La3Fe2Si7 [Cmmm] by r2SCAN meta-GGA -> Fe–Si nearest-neighbor distance 2.28 Å, La–Si nearest-neighbor distance 2.99 Å
BaCu₂P₂Se₆ [P-1, No. 2] by r2SCAN+rVV10 -> average net Bader charge per Ba atom 1.51 e, average net Bader charge per Cu atom 0.36 e, average net Bader charge per P atom 0.40 e, average net Bader charge per Se atom -0.50 e